Simulation summary

1. a-In–Ga–Zn–O with cation ratio In:Ga:Zn = 1:2:1, metal atom (of those within 4 Å) whose 1s level changes most at interstitial H (charge +1): HSE06 ΔSCF on r2SCAN geometries (remark: not checked against measurements; a learned potential made the glass; some sites include a lasting rearrangement of the glass) Ga 2p XPS BE shift variability between sites where the probed atom is Ga (1 SD, n = 5) 0.44 eV, In 3d XPS BE shift variability between sites where the probed atom is In (1 SD, n = 5) 0.17 eV, Zn 2p XPS BE shift variability between sites where the probed atom is Zn (1 SD, n = 5) 0.07 eV
2. amorphous In-Ga-Zn oxide (In:Ga:Zn = 4:2:3), nearest metal to an H on metal at an O vacancy holding one H (charge -1; with two electrons trapped on metals): HSE06 ΔSCF on r2SCAN geometries (remark: not checked against measurements; a learned potential made the glass; some sites may ionize in a larger cell; some sites include a lasting rearrangement of the glass; most sites are probably less stable than at charge +1) Ga 2p XPS BE shift variability between sites where the probed atom is Ga (1 SD, n = 5) 0.13 eV